Simulation summary

[r2SCAN] ZrIr2Ga (P4/mmm): resistivity from phonons at 300 K (in the basal plane) = 23.75 μΩ cm, resistivity from phonons at 300 K (along c) = 5.586 μΩ cm, electron-phonon coupling constant λ = 0.238, electrons' mean free path at 300 K = 15.19 nm
[PET-OMAD-S (machine-learned potential)] MgHgPb2P4 (I-4): elastic constant C44 = 29.22 GPa, Poisson's ratio (Hill average) = 0.328, longitudinal speed of sound in a polycrystal = 3.684 km/s, transverse speed of sound in a polycrystal = 1.863 km/s, elastic Debye temperature = 209.1 K
[HSE06] NiZn2Si (I4/mmm) (remark: without LO-TO splitting): highest zone-center phonon = 288 cm⁻¹
[r2SCAN] AgCd2GaTe4 (I-42m), +1% biaxial strain in (001), no Poisson relaxation: lowest optical phonon at the zone centre (negative if imaginary) = 34.08 cm⁻¹